[DFT (r2SCAN)] hcp iridium (space group No. 194): weighted surface energy of the Wulff shape = 2.54 J/m2, fractional area of the dominant set of symmetry-equivalent faces on the Wulff polyhedron = 32 %, flatness of the Wulff polyhedron = 1, particle elongation (Gibbs–Wulff construction) = 1.02, sphericity of the equilibrium crystal shape = 0.95, E_form (5 nm NP) = 0.375 eV per atom
[DFT (r2SCAN)] Mo3TaLiS8 (space group No. 194), face: (0 0 1): weighted surface energy of the Wulff shape = 0.43 J/m2, flatness of the Wulff polyhedron = 6.13, particle elongation (Gibbs–Wulff construction) = 1, E_form (5 nm NP) = -1.038 eV per atom
[DFT (PBEsol)] KHf2Zr2N5 (space group R-3m): weighted surface energy of the Wulff shape = 0.98 J/m2, fractional area of the dominant set of symmetry-equivalent faces on the Wulff polyhedron = 54 %, flatness of the Wulff polyhedron = 2.39, particle elongation (Gibbs–Wulff construction) = 1, sphericity of the equilibrium crystal shape = 0.74, E_form (5 nm NP) = -1.527 eV per atom
[DFT (r2SCAN)] Ba2PtO2H2S2 (space group No. 12): weighted surface energy of the Wulff shape = 0.41 J/m2, fractional area of the dominant set of symmetry-equivalent faces on the Wulff polyhedron = 23 %, flatness of the Wulff polyhedron = 1.07, particle elongation (Gibbs–Wulff construction) = 1.54, sphericity of the equilibrium crystal shape = 0.91, E_form (5 nm NP) = -1.633 eV per atom
[DFT (r2SCAN)] Bi18Zr27Cs2N18 (space group No. 156): weighted surface energy of the Wulff shape = 0.26 J/m2, fractional area of the dominant set of symmetry-equivalent faces on the Wulff polyhedron = 68 %, flatness of the Wulff polyhedron = 4.49, particle elongation (Gibbs–Wulff construction) = 1, E_form (5 nm NP) = -1.117 eV per atom
[DFT (r2SCAN)] Mo13TaAs (space group No. 129): weighted surface energy of the Wulff shape = 0.62 J/m2, fractional area of the dominant set of symmetry-equivalent faces on the Wulff polyhedron = 85 %, flatness of the Wulff polyhedron = 10.36, particle elongation (Gibbs–Wulff construction) = 1, sphericity of the equilibrium crystal shape = 0.43
[DFT (r2SCAN)] t-zirconium oxide: weighted surface energy of the Wulff shape = 1.28 J/m2, flatness of the Wulff polyhedron = 1.08, particle elongation (Gibbs–Wulff construction) = 1, sphericity of the equilibrium crystal shape = 0.90, E_form (5 nm NP) = -3.594 eV per atom; vs experiment: ZrO2 (tetragonal, P42/nmc): mean surface energy 0.9 J/m² (powder, nanostructure, surface enthalpy, nanocrystalline, area from XRD crystallite size, oxide melt solution calorimetry)
[DFT (r2SCAN)] Bi3GdO6 (space group No. 15): weighted surface energy of the Wulff shape = 0.30 J/m2, fractional area of the dominant set of symmetry-equivalent faces on the Wulff polyhedron = 65 %, flatness of the Wulff polyhedron = 1.04, particle elongation (Gibbs–Wulff construction) = 2.87, sphericity of the equilibrium crystal shape = 0.79, E_form (5 nm NP) = -1.842 eV per atom
[r²SCAN+rVV10] MgSi8As10 (space group No. 12): weighted surface energy of the Wulff shape = 0.41 J/m2, fractional area of the dominant set of symmetry-equivalent faces on the Wulff polyhedron = 36 %, flatness of the Wulff polyhedron = 1.8, particle elongation (Gibbs–Wulff construction) = 2.45, sphericity of the equilibrium crystal shape = 0.73, E_form (5 nm NP) = 0.039 eV per atom
[DFT (r2SCAN)] MoO3 (molybdic oxide) (space group No. 198): weighted surface energy of the Wulff shape = 0.30 J/m2, fractional area of the dominant set of symmetry-equivalent faces on the Wulff polyhedron = 70 %, flatness of the Wulff polyhedron = 1, particle elongation (Gibbs–Wulff construction) = 1, sphericity of the equilibrium crystal shape = 0.94, E_form (5 nm NP) = -2.000 eV per atom
[DFT (r2SCAN)] Co20KAs6 (space group No. 164): weighted surface energy of the Wulff shape = 1.05 J/m2, fractional area of the dominant set of symmetry-equivalent faces on the Wulff polyhedron = 66 %, flatness of the Wulff polyhedron = 1, particle elongation (Gibbs–Wulff construction) = 1.57, sphericity of the equilibrium crystal shape = 0.90, E_form (5 nm NP) = 0.079 eV per atom
[DFT (r2SCAN)] RuSrLiNaSi (space group No. 129), face: (0 0 1): weighted surface energy of the Wulff shape = 0.47 J/m2, fractional area of the dominant set of symmetry-equivalent faces on the Wulff polyhedron = 54 %, flatness of the Wulff polyhedron = 2.79, particle elongation (Gibbs–Wulff construction) = 1, sphericity of the equilibrium crystal shape = 0.78, E_form (5 nm NP) = -0.219 eV per atom
[DFT (r2SCAN)] scheelite-type barium molybdate(VI): weighted surface energy of the Wulff shape = 0.50 J/m2, fractional area of the dominant set of symmetry-equivalent faces on the Wulff polyhedron = 46 %, flatness of the Wulff polyhedron = 1.18, particle elongation (Gibbs–Wulff construction) = 1, sphericity of the equilibrium crystal shape = 0.93, E_form (5 nm NP) = -2.693 eV per atom
[r²SCAN+U] NiLa2BaO5 (space group No. 113): weighted surface energy of the Wulff shape = 0.40 J/m2, fractional area of the dominant set of symmetry-equivalent faces on the Wulff polyhedron = 69 %, flatness of the Wulff polyhedron = 4.19, particle elongation (Gibbs–Wulff construction) = 1, sphericity of the equilibrium crystal shape = 0.64, E_form (5 nm NP) = -2.898 eV per atom
[r²SCAN+rVV10] Zn12Hf4Sr2Na (space group No. 160): weighted surface energy of the Wulff shape = 0.63 J/m2, fractional area of the dominant set of symmetry-equivalent faces on the Wulff polyhedron = 72 %, flatness of the Wulff polyhedron = 4.68, particle elongation (Gibbs–Wulff construction) = 1, sphericity of the equilibrium crystal shape = 0.63, E_form (5 nm NP) = -0.090 eV per atom
[DFT (r2SCAN)] Na4UO5 (space group I4/m), face: (0 0 1): weighted surface energy of the Wulff shape = 0.50 J/m2, fractional area of the dominant set of symmetry-equivalent faces on the Wulff polyhedron = 72 %, flatness of the Wulff polyhedron = 1, particle elongation (Gibbs–Wulff construction) = 1.28, sphericity of the equilibrium crystal shape = 0.80, E_form (5 nm NP) = -2.468 eV per atom